{"formula": "wurtzite AlN", "sg": "P63mc", "case": "Be on Al's site next to Ge on Al's site, charge -1, spin 1/2, about Cs symmetry, nucleus: Ge with 4 N at 1.95 to 2.00 Å, part of the defect and with the most spin", "xc": "PBEsol on HSE06 geometries", "remark": "this charge is never the stable one", "atomic spin population (Voronoi partitioning) [electrons]": 0.224}
{"formula": "hexagonal lanthana", "case": "La monovacancy neighboring a substitutional Hf impurity at the La site, charge -3, spin 1/2, about C1 symmetry, nucleus: La with 7 O at 2.33 to 2.75 Å, 6.8 Å from the atom with the most spin", "xc": "r2SCAN on HSE06 geometries", "remark": "not fully relaxed; probably depends on the cell's size", "atomic spin population (Voronoi partitioning) [electrons]": 0.006}
{"formula": "monoclinic HfO2", "sg": "P21/c", "case": "F on O's site next to Nb on Hf's site, charge -1, spin 1/2, on the O site with 3 Hf at a mean 2.08 Å, about C1 symmetry, nucleus: Hf with 7 O at 2.04 to 2.29 Å, 3.31 Å from the atom with the most spin", "xc": "DFT-HSE06", "remark": "this charge is never the stable one", "atomic spin population (Voronoi partitioning) [electrons]": -0.004, "integrated d spin density inside the atomic PAW sphere [electrons]": -0.004}
{"formula": "diamond cubic silicon", "sg": "Fd-3m, No. 227", "case": "Te substitutional neighboring a Se substitutional, charge +1, spin 1/2, about C3v symmetry, nucleus: Te with 3 Si at 2.57 Å, part of the defect, 4.08 Å from the atom with the most spin", "xc": "r2SCAN on HSE06 geometries", "remark": "probably depends on the cell's size; sensitive to the k-mesh", "atomic spin population (Voronoi partitioning) [electrons]": 0.010}
{"formula": "monoclinic zirconium dioxide", "sg": "P21/c, No. 14", "case": "substitutional Li impurity at the Zr site, charge -2, spin 1/2, about C1 symmetry, nucleus: Zr with 7 O at 2.03 to 2.25 Å, 2.17 Å from the atom with the most spin", "xc": "DD-PBE0 on HSE06 geometries", "remark": "this charge is never the stable one", "atomic spin population (Voronoi partitioning) [electrons]": -0.013}
{"formula": "quartz (silicon dioxide)", "sg": "P3221, No. 154", "case": "K interstitial defect neighboring a substitutional B impurity at the Si site, charge +1, spin 1/2, about C1 symmetry, nucleus: Si with 4 O at 1.59 to 1.65 Å, 1.65 Å from the atom with the most spin", "xc": "r2SCAN on HSE06 geometries", "atomic spin population (Voronoi partitioning) [electrons]": -0.010}
{"formula": "4H-silicon carbide", "case": "substitutional P impurity at the C site neighboring a substitutional F impurity at the C site, 4H polytype, charge +1, spin 1/2, on the quasi-cubic site of C and the quasi-cubic site of C, about C1 symmetry, nucleus: P with 4 Si at 2.16 to 2.24 Å, part of the defect, 3.54 Å from the atom with the most spin", "xc": "DD-PBE0 on HSE06 geometries", "atomic spin population (Voronoi partitioning) [electrons]": 0.020}
{"formula": "diamond (carbon)", "case": "Si–vacancy pair, charge 0, spin 1, about D3d symmetry, nucleus: C with 4 C at 1.52 to 1.55 Å, 1.52 Å from the atom with the most spin, mean of 12 alike", "xc": "r2SCAN on HSE06 geometries", "atomic spin population (Voronoi partitioning) [electrons]": 0.010}
{"formula": "diamond-cubic Ge", "sg": "Fd-3m", "case": "Co on Ge's site, at the measured lattice, charge -1, spin 1, about C3v symmetry, nucleus: Ge with 1 Co at 2.36 Å and 3 Ge at 2.43 to 2.47 Å, 2.36 Å from the atom with the most spin, mean of 3 alike", "xc": "PBEsol on HSE06 geometries", "remark": "a mean over unlike nuclei or directions; sensitive to the k-mesh", "atomic spin population (Voronoi partitioning) [electrons]": 0.054}
{"formula": "tetragonal STO", "case": "substitutional Ag impurity at the Ti site, charge -2, spin 1/2, about Ci symmetry, nucleus: Ag with 6 O at 2.07 to 2.24 Å, part of the defect and with the most spin", "xc": "PBEsol on HSE06 geometries", "remark": "some of the distortion may be the host's own", "atomic spin population (Voronoi partitioning) [electrons]": 0.451}
{"formula": "zinc-blende InP", "sg": "F-43m", "case": "As on In's site, charge +1, spin 1/2, about Td symmetry, nucleus: In with 4 P at 2.56 Å, 4.97 Å from the atom with the most spin, mean of 12 alike", "xc": "DD-PBE0 on HSE06 geometries", "atomic spin population (Voronoi partitioning) [electrons]": 0.000}
{"formula": "ordered Hf0.5Zr0.5O2", "sg": "Pc, No. 7", "case": "substitutional Ta impurity at the Hf site neighboring a substitutional F impurity at the O site, polar orthorhombic phase, Hf and Zr in alternate (001) planes, charge -1, spin 1/2, on the O site with 2 Hf and 2 Zr at a mean 2.19 Å, about C1 symmetry, nucleus: F with 2 Zr at 2.16 to 2.33 Å, 1 Hf at 2.21 Å and 1 O at 2.47 Å, part of the defect, 3.08 Å from the atom with the most spin", "xc": "DFT-HSE06", "remark": "this charge is never the stable one", "atomic spin population (Voronoi partitioning) [electrons]": 0.005, "integrated p spin density inside the atomic PAW sphere [electrons]": 0.001}
{"formula": "corundum (aluminum oxide)", "case": "Cu interstitial defect neighboring a substitutional N impurity at the O site, charge +1, spin 1/2, about C1 symmetry, nucleus: Cu with 1 N at 1.90 Å, 5 O at 1.96 to 2.05 Å and 2 Al at 2.22 to 2.25 Å, part of the defect and with the most spin", "xc": "r2SCAN on HSE06 geometries", "atomic spin population (Voronoi partitioning) [electrons]": 0.559}
{"formula": "rutile stannic oxide", "case": "substitutional F impurity at the O site neighboring a substitutional Al impurity at the Sn site, charge +1, spin 1/2, about Cs symmetry, nucleus: Sn with 6 O at 2.03 to 2.24 Å, 2.24 Å from the atom with the most spin", "xc": "DD-PBE0 on HSE06 geometries", "atomic spin population (Voronoi partitioning) [electrons]": -0.006}
{"formula": "zinc-blende Si0.5Ge0.5", "case": "substitutional Y impurity at the Si site, an ordered alloy, charge 0, spin 1/2, about Cs symmetry, nucleus: Ge with 4 Si at 2.39 to 2.42 Å, 3.19 Å from the atom with the most spin, mean of 2 alike", "xc": "DD-PBE0 on HSE06 geometries", "remark": "sensitive to the k-mesh", "atomic spin population (Voronoi partitioning) [electrons]": 0.019}
{"formula": "C-type yttria", "case": "substitutional Si impurity at the Y site neighboring a substitutional N impurity at the O site, charge +3, spin 1/2, on the Y site with 6 O at a mean 2.28 Å, about C1 symmetry, nucleus: Si with 3 O at 1.64 to 1.66 Å and 1 N at 1.81 Å, part of the defect, 1.81 Å from the atom with the most spin", "xc": "r2SCAN on HSE06 geometries", "atomic spin population (Voronoi partitioning) [electrons]": -0.001}